Calculated properties

[PBE] ordered Zr0.75Ti0.25O2 (space group No. 21): mean distance from Zr to its 6 nearest neighbours = 2.102 Å
[PBEsol] ZrWN2O2 (space group No. 12): mean distance from Zr to its 6 nearest neighbours = 2.169 Å
[r2SCAN] hafnium zirconium titanium oxide Hf2ZrTiO8 (space group No. 47): mean distance from Zr to its 6 nearest neighbours = 2.094 Å
[PBE+D3(BJ)] ordered Zr0.5Ti0.5Cl4 (space group No. 3): mean distance from Zr to its 6 nearest neighbours = 2.491 Å, mean distance from Ti to its 6 nearest neighbours = 2.381 Å
[PBEsol] ordered Hf0.25Zr0.75O2 (space group No. 12): mean distance from Zr to its 6 nearest neighbours = 2.093 Å
[PBE] ordered Zr0.5Ti0.5O2 (space group No. 13): mean distance from Zr to its 6 nearest neighbours = 2.095 Å
[PBEsol] ZrSnGeSiO8 (space group Imm2): mean distance from Zr to its 6 nearest neighbours = 2.063 Å
[PBEsol] ZrSnGe2O8 (space group No. 2): mean distance from Zr to its 6 nearest neighbours = 2.158 Å